DFT results

## NpSnCl6 (space group R-3, No. 148)
r2SCAN+U results
EFG tensor eigenvalue V_zz for Sn: -0.35 ×10²¹ V/m²
Sn quadrupolar asymmetry parameter η_Q: 0.00
EFG tensor eigenvalue V_zz for Cl: 8.34 ×10²¹ V/m²
Cl quadrupolar asymmetry parameter η_Q: 0.41
modulus of the chlorine nuclear quadrupole coupling e²Qq/h: 16.5 MHz
highest nuclear quadrupole resonance frequency of chlorine: 8.47 MHz

## CaMg5In2 (space group Immm, No. 71)
r²SCAN results
EFG tensor eigenvalue V_zz for Ca: 1.60 ×10²¹ V/m²
Ca quadrupolar asymmetry parameter η_Q: 0.20
modulus of the calcium nuclear quadrupole coupling e²Qq/h: 1.58 MHz
highest nuclear quadrupole resonance frequency of calcium: 0.337 MHz
EFG tensor eigenvalue V_zz for In: 12.6 ×10²¹ V/m²
In quadrupolar asymmetry parameter η_Q: 0.09